Formula, Space group, Case, Theory, Result
ordered Sn₀.₂₅Ge₀.₆₂₅Si₀.₁₂₅, "P3m1, trigonal", -, r2SCAN meta-GGA, a 4.134 Å; unit cell dimension c 13.71 Å; D_calc 5.145 g/cm3; nearest-neighbor distance averaged over all atoms 2.507 Å; shortest bond length from Si to its first coordination sphere 2.498 Å; largest Si–ligand distance in the first coordination shell 2.612 Å
NbWO₄ (niobium tungsten oxide), "Cmmm, orthorhombic", "uniaxial [100] strain of -2.4%, laterally clamped", DFT (PBE), E(ε) − E(0) 14.13 meV atom⁻¹; applied uniaxial stress (σ > 0 for tension) -16.31 GPa
CoPd₂Si₆ (cobalt palladium silicide), "Immm, orthorhombic", -, MACE-MPA-0 (machine-learned potential), formation energy -0.28 eV/atom
zinc-blende Si₀.₅Ge₀.₅, "F4̄3m, cubic", -, AM05, average volume per atom 21.6 Å³/atom